MnRu₄Sn₃ in I4/mmm, #139 by PBEsol -> longitudinal acoustic velocity (polycrystalline average) 5.465 km/s, transverse elastic wave velocity in the polycrystal 2.889 km/s, Debye temperature from elastic constants 386.2 K
Sr2Zr3O8 in C2/m, at 8 GPa by PBEsol -> computed smallest valence-to-conduction band gap at the same k-point 4.088 eV